single Cl-for-O substitution in amorphous-phase InGaZnO₄, original local environment of the O site: 1 Ga at 1.90 Å, 1 Zn at 2.13 Å, 2 In at 2.18 and 2.25 Å by HSE06 (relaxed in HSE06) (remark: a learned potential made the glass; not checked against measurements; one site in one model; includes a lasting rearrangement of the glass) => O-vacancy filling reaction energy vs. ½Cl₂ (q_empty = 0, q_filled = +1, E_F at CBM, favorable below zero) -2.10 eV, O-vacancy filling reaction energy vs. ½Cl₂ (q_empty = +2, q_filled = +1, E_F at CBM, favorable below zero) -2.27 eV